Calculated properties

- substitutional Ti on the Si site at the Si-terminated CoSi2(111)/Ta-terminated WC-type TaN(0001) coincidence interface, most stable site, one solute atom per 0.86 nm², matched at 7:12 surface cells, rotated by 10.9°, TaN strained by -2.2% and -2.2%: r²SCAN (remark: an idealized interface, with no sites tried inside the TaN) nearest Co neighbor distance of the Ti solute 2.34 angstrom, nearest Si neighbor distance of the Ti solute 2.65 angstrom, Bader charge on the Ti solute atom 1.42 e, magnetic moment of the Ti solute (Hirshfeld) 0.00 μB, Voronoi volume VV of solute Ti 14.4 Å3